First-principles data

| Formula | Space group | Theory | ε_s | experiment |
|---|---|---|---|---|
| Ba2InO3Cl | P4/nmm | DFT (r2SCAN) | 19.1 | - |
| CaNb3O6 | Immm | PBEsol+U | 24.7 | - |
| Ag2CuAsS4 | I-4 | DFT (r2SCAN) | 12.5 | - |
| pyrochlore Hg2Ni2OF6 | - | r²SCAN+U and HSE06 | 8.3 | - |
| Ba2YBiO6 | R-3 | DFT (r2SCAN) | 23.6 | - |
| C2H7GdO8S | P-1 | r²SCAN+rVV10 and HSE06 | 6.2 | - |
| YMnAlO5 | Pbam | r²SCAN+U and HSE06 | 12.2 | - |
| CaSnO3 | Pnma | DFT (r2SCAN) | 16.3 | static permittivity 14 (ceramic) |
| AgScP2S6 | P-31c | r²SCAN and r²SCAN+rVV10 | 10.0 | - |
| inverse weberite MnGaF5·2H2O | - | r²SCAN+U and HSE06 | 6.3 | - |
| MgHg4S5 | I-4m2 | r²SCAN and r²SCAN+rVV10 | 17.1 | - |
| Ag4CdSi2S7 | Cc | DFT (r2SCAN) | 9.5 | - |